First-principles data

Compound & Symmetry & System & Method & Remark & Result \\
\hline
Ge3Si & P3m1 & uniaxial strain ε = -1% along [0001] & PBEsol & - & calculated electronic band gap 0.00 eV \\
In6SSe2Te6 & - & 2D sheet, cell parameters taken from Sb6SSe2Te6 & PBEsol & doubtful & vacuum work function 5.35 eV \\